DFT results

* gallium nitride (000-1) contacted by Ru2Si: r²SCAN with HSE06 band edges (remark: this method failed its lab check) n-type Schottky barrier 0.72 eV, p-type Schottky barrier 2.43 eV